DFT results

r2SCAN+U gives In3WO7 [P1] an elastic constant (C45) of -21.0 GPa, an elastic constant (C46) of 0.2 GPa and an elastic constant (C56) of -0.3 GPa. r2SCAN+U predicts that Ba2Be2UO6 [R-3m] has a hole mass (in the ab plane) of 5.3 m_e and a hole mass (along c) of 38 m_e. r²SCAN gives Al13Ba7 [P-3m1, #164] a unscreened plasma energy of free electrons of 2.99 eV, a least unscreened plasma energy over polarisations of 1.44 eV, a lowest plasmon of 10.82 eV, a sunlight absorbed by an opaque piece of 41 %, a daylight through a 10 nm film of 21 % and a width of hyperbolic range of 0.00 eV. r²SCAN predicts that Ta6Mn5Ru [Immm] has a volume of 14.4 Å³/atom. r²SCAN gives Y10CoAl3 [P63/mmc] a net magnetic moment of 0.11 μB/atom. r²SCAN predicts that Al2Ni [I4/mcm, #140] has a nearest neighbours (Ni–Ni) of 2.42 Å and a nearest neighbours (Ni–Al) of 2.47 Å. r²SCAN predicts that VNi2Rh6 [C2/m] has a quadrupole coupling size (Ni) of 2.52 MHz and a highest NQR line (Ni) of 1.33 MHz. r²SCAN gives Ba7Cl2O15Ru4 [R-3m, #166] a bulk modulus of 69 GPa. r²SCAN gives HfPd6Au2 [P42/mnm] an interband ε2 (3 eV) of 17 and an interband ε2 (5 eV) of 5.9. r²SCAN gives AuCoLa6Rh2 [R3, #146] a mean Bader charge (La) of 1.07 e, a mean Bader charge (Co) of -1.54 e, a mean Bader charge (Rh) of -1.71 e and a mean Bader charge (Au) of -1.48 e. r²SCAN predicts that NpSi3 [Pm-3m, #221] has a sizes of spin moments (with spin-orbit coupling, Np) of 2.72 μB. r²SCAN gives Nb4Ta4Ti [I4/mmm, #139] a mean Bader charge (Ti) of 0.96 e, a mean Bader charge (Ta) of -0.26 e and a mean Bader charge (Nb) of 0.02 e. r²SCAN predicts that InNY2 [Cmcm, #63] has a states at the Fermi level per eV per atom of its element (Y 4d) of 0.45, a states at the Fermi level per eV per atom of its element (In 5s) of 0.016, a states at the Fermi level per eV per atom of its element (In 5p) of 0.20 and a states at the Fermi level per eV per atom of its element (N 2p) of 0.044. r2SCAN shifted to the HSE06 gap predicts that Li2S3Te [P21/c, #14] has a calculated onset above band gap of 0.24 eV, an onset of direct absorption at 10 per μm of 2.63 eV, a direct absorption at 589 nm of 1.3 per μm and an efficiency of an ideal solar cell 0.5 μm thick by direct absorption of 20.9 %. r²SCAN gives Pd8PtSb2 [C2/m, #12] a field gradient Vzz (Sb) of 9.22 ×10²¹ V/m², a field gradient's asymmetry (Sb) of 0.87, a quadrupole coupling size (Sb) of 121 MHz and a highest NQR line (Sb) of 32.7 MHz. r²SCAN predicts that HfPt7Ge2 [I4/mmm] has a mean Bader basin volume (Hf) of 11.3 Å³, a mean Bader basin volume (Pt) of 18.6 Å³ and a mean Bader basin volume (Ge) of 11.1 Å³. r²SCAN predicts that Cu3InS4 [I-42m] has a wavelength (dip in reflectance) of 610 nm and a reflectance (dip in reflectance) of 2 %. r²SCAN gives AlAuCaIn [C2/m, #12] a shear modulus of 41.2 GPa, a Young's modulus of 103 GPa, a Poisson ratio of 0.25, a density of 7.23 g/cm³, a hydrostatic bulk modulus of 69.7 GPa and a universal anisotropy index of 0.39. r²SCAN predicts that Pd4Pt3Sn [C2/m, #12] has an elastic constant (C46) of 1.8 GPa. r²SCAN predicts that Al2Au2NiPdTi2 [P-4m2, #115] has an interband ε2 (3 eV) of 16 and an interband ε2 (5 eV) of 11. r²SCAN gives AuCa4N2 [Cmcm, #63] an electrons per atom (filled shells, Au 5d) of 9.9, a band centre from the Fermi level (filled shells, Au 5d) of -5.05 eV, an electrons per atom (filled shells, N 2p) of 4.8 and a band centre from the Fermi level (filled shells, N 2p) of -1.86 eV. r²SCAN predicts that Al7Hf6 [R-3m, #166] has a permittivity at 633 nm (ε1) of -2.6 and a permittivity at 633 nm (ε2) of 28. r²SCAN gives InSiSr [C2/m, #12] a wavelength (dip in reflectance) of 500 nm and a reflectance (dip in reflectance) of 40 %. r²SCAN gives Cs3NpO6Rb2 [C2/m, #12] a mean Bader charge (Cs) of 0.82 e, a mean Bader charge (Rb) of 0.84 e, a mean Bader charge (Np) of 2.86 e and a mean Bader charge (O) of -1.17 e. r2SCAN shifted to the HSE06 gap predicts that orthorhombic Nd2O5Ti has a refractive index at long wavelengths of 1.99, an electronic permittivity of 3.95, a refractive index at 589 nm of 2.03, a birefringence at long wavelengths of 0.017, a birefringence at 589 nm of 0.017 and a Abbe number of 36. r²SCAN gives Cr7Ta6 [R-3m, #166] a states at the Fermi level per eV per atom of its element (Ta 5d) of 0.52 and a states at the Fermi level per eV per atom of its element (Cr 3d) of 0.89. r2SCAN+U predicts that CoGd2O5Ra [Immm, #71] has a hole mass (along a) of 2.5 m_e, a hole mass (along c) of 11 m_e and a hole mass (along b) of 24 m_e. r²SCAN predicts that AuSiY [Immm, #71] has a colour CIELAB (L*) of 76, a colour CIELAB (a*) of 4, a colour CIELAB (b*) of 12 and a colour CIELAB (C*) of 13. HSE06 predicts that BiMgNi2O6 [R3, #146] has a calculated band gap of 0.00 eV. r²SCAN predicts that Al2Pt9Ta [P4/mmm, #123] has a nearest neighbours (Pt–Al) of 2.70 Å, a nearest neighbours (Pt–Pt) of 2.77 Å and a nearest neighbours (Ta–Pt) of 2.77 Å. r2SCAN+rVV10 predicts that ScSnTe [P4/nmm, #129] has a formation energy of -0.90 eV/atom. HSE06 predicts that AgLaSTe [R-3m, #166] has a calculated band gap of 2.42 eV.